Computed values

Task: estimate the LDA result for Zn and Hf co-doped wurtzite Al0.67Sc0.33N (8.33% and 8.33% of cation sites, respectively) (stress-free, one quasi-random Al24Sc16Hf4Zn4N48 cell, single domain) (remark: not checked against measurements).
Answer: elastic modulus C11 289 GPa, elastic modulus C12 170 GPa, elastic modulus C13 147 GPa, elastic modulus C33 116 GPa and elastic modulus C44 105 GPa

Task: estimate the RPBE result for the exchange of a solute Sn atom with a neighboring Ru vacancy in ruthenium in No. 194 (2.7 Å jump with fractional vector 1, 1, 0) (remark: not checked against measurements).
Answer: migration barrier 0.83 eV

Q: What does r2SCAN+rVV10 give for cubic rocksalt (B1) AlN with calcium and titanium substituting 8.33% and 8.33% of the cations, respectively (stress-free, one quasi-random Al40Ca4Ti4N48 cell) (remark: this method missed its lab check)?
A: The energy referenced to the wurtzite polymorph is 254.6 meV per formula unit.

Task: estimate the r2SCAN result for a substitutional sulfur atom complexed with a substitutional boron atom in diamond cubic silicon (charge +1, C3v symmetry, atom: the defect's S, with 3 Si as neighbours).
Answer: single-atom spring constant k_max along the stiffest direction with all other atoms clamped 8.80 eV/Å², self-force constant along the middle principal axis with the rest of the lattice frozen 8.69 eV/Å² and self-force constant along the softest principal axis with the rest of the lattice frozen 5.02 eV/Å²

Q: What does LDA give for tetragonal (P42/nmc) ZrO2 with Ge on 6.25% of the cation sites and uncompensated vacancies on 3.12% of the O sites (stress-free, one quasi-random Zr30Ge2O62 cell) (remark: not checked against measurements)?
A: The mean high-frequency relative permittivity is 5.70.

Task: estimate the optB88-vdW//rev-vdW-DF2 result for the reaction Ni(CH2CHCH)* → Ni* + CH2CHCH* on Ni-terminated δ-Ni2Si(100) (axes b < a < c) (remark: the same calculation in rev-vdW-DF2 missed its lab check; the saddle has no imaginary mode on a rigid slab).
Answer: intrinsic activation energy of the surface step, from the adsorbed reactant 0.36 eV

Task: estimate the binary-encounter-Bethe (BEB) theory on Hartree-Fock orbitals with an ωB97M-V threshold result for gaseous P(OH) (name: hydroxophosphorus) (remark: not checked against measurements).
Answer: peak total electron-impact ionisation cross-section 5.23 Å² and peak position of the electron-impact ionization cross section 70 eV

Task: estimate the PBEsol result for WC in P-6m2 (WC-type structure, in tension along [10-10], other stresses relaxed).
Answer: true stress at 1% elongation 6.26 GPa, true stress at 2.5% elongation 15.3 GPa, true stress at 5% elongation 29.1 GPa, true stress at 7.5% elongation 41.4 GPa, true stress at 10% elongation 52.2 GPa and true stress at 12.5% elongation 61.1 GPa

Task: estimate the r2SCAN-D4//ωB97X-D3(BJ) result for the gas-phase dissociative electron attachment e⁻ + AlH3(PMe3) → AlH3⁻ + PMe3 (remark: not checked against measurements).
Answer: thermodynamic threshold (T = 0 K) 0.67 eV

Task: estimate the r2SCAN+rVV10//rev-vdW-DF2 result for the surface reaction Ir(CH2CHCH2)(CO)3(ads) + H(ads) → Ir(CO)3(ads) + CH3CHCH2(ads) on Al/Ir-terminated IrAl(110) (remark: this method puts whole depositions too far uphill).
Answer: ΔrE for separately adsorbed species -0.17 eV

Q: What does HSE06 on r2SCAN geometries give for a Ga atom (bonded to 5 O at 1.86 to 2.04 Å) in amorphous In-Ga oxide (In:Ga = 1:1) (defect-free, quenched sample 4) (remark: such values missed their lab check; a learned potential made the glass)?
A: The gallium-71 quadrupolar coupling C_Q is 6.9 MHz.

Q: What does transition-state theory on ωB97M-V//r2SCAN+rVV10 give for the reaction O-H* + Ru(EtCp)2 → O-Ru(EtCp)* + EtCpH (Ru(EtCp)2 = bis(ethylcyclopentadienyl)ruthenium) at a full inhibitor layer of 1,3-diisopropylimidazol-2-ylidene (bound by IiPr + H* → C9H17N2*; 0.7 per nm²) on methylated amorphous SiO2 with 2.8 Si-CH3/nm² and 1.4 OH/nm² (model of SiOCH) (1.45 nm² cell, gas at 10 Pa) (remark: not checked against measurements; one patch of a glass that a learned potential made; the slab may have a lower form; with estimated vibrations)?
A: The activation energy of the reaction from the adsorbed state, from the local Arrhenius slope at 250 °C is 3.09 eV, the log10 of the forward rate constant from the adsorbed state (s⁻¹) at 250 °C is -16.6, the log10(k_rev/s⁻¹) at 250 °C is 7.5, the Arrhenius activation energy for product desorption into the gas phase at 250 °C is 1.12 eV, the log10(k_des/s⁻¹) of the gaseous product at 250 °C is 8.4 and the log10 of the reaction probability per surface collision at 250 °C is -26.8.